Calculated properties

At the HSE06 level, Cu2La2SrO6 (I4/mmm, no. 139) shows an electronic part of the relative permittivity (ε_el) of 4.80, a n of 2.19, a refractive index anisotropy (Δn) of 0.132, a normal-incidence reflectivity from ε_∞ of 0.139 and an electronic polarizability of 19.6 Å³ per formula unit.

At the HSE06 level, high-pressure V2O9P2 shows an electronic part of the relative permittivity (ε_el) of 3.38, a n of 1.84, a refractive index anisotropy (Δn) of 0.128, a normal-incidence reflectivity from ε_∞ of 0.087 and an electronic polarizability of 15.7 Å³ per formula unit.

According to HSE06, Cu2PO4 (P-1, no. 2) has an electronic part of the relative permittivity (ε_el) of 3.73, a n of 1.93, a refractive index anisotropy (Δn) of 0.211, a normal-incidence reflectivity from ε_∞ of 0.101 and an electronic polarizability of 9.27 Å³ per formula unit.

According to r2SCAN and r2SCAN+rVV10, ReLiO2F4 (P-42_1m, no. 113) (remark: has imaginary modes) has an electronic part of the relative permittivity (ε_el) of 2.63, a lattice contribution to the static dielectric constant of 3.29, a n of 1.62, a refractive index anisotropy (Δn) of 0.001, a normal-incidence reflectivity from ε_∞ of 0.056 and an electronic polarizability of 7.94 Å³ per formula unit.

At the HSE06 level, Au2BaGeSe3S (P1, no. 1) shows an electronic part of the relative permittivity (ε_el) of 6.58, a n of 2.56, a refractive index anisotropy (Δn) of 0.300, a normal-incidence reflectivity from ε_∞ of 0.193 and an electronic polarizability of 33.3 Å³ per formula unit.

At the r²SCAN level, Sr3GeO5 (P4/ncc) shows an electronic part of the relative permittivity (ε_el) of 3.31, a lattice contribution to the static dielectric constant of 9.68, a n of 1.82, a refractive index anisotropy (Δn) of 0.022, a normal-incidence reflectivity from ε_∞ of 0.084 and an electronic polarizability of 14.4 Å³ per formula unit.

According to r2SCAN+U and HSE06, NbCrCa2O6 (P2_1/c, no. 14) has an electronic part of the relative permittivity (ε_el) of 4.63, a lattice contribution to the static dielectric constant of 17.6, a n of 2.15, a refractive index anisotropy (Δn) of 0.016, a normal-incidence reflectivity from ε_∞ of 0.134 and an electronic polarizability of 15.0 Å³ per formula unit.

At the HSE06 level, TlMnZrF7 (Cmcm) shows an electronic part of the relative permittivity (ε_el) of 2.52, a n of 1.59, a refractive index anisotropy (Δn) of 0.019, a normal-incidence reflectivity from ε_∞ of 0.051 and an electronic polarizability of 12.2 Å³ per formula unit.